First-principles data

Pt12W in Im-3, no. 204 by PBEsol -> ΔEf -0.06 eV atom⁻¹
Al2AuZr2 (100) in P4/mbm, no. 127, 16.4 Å thick by r2SCAN+SOC -> computed VBM–CBM gap 0.00 eV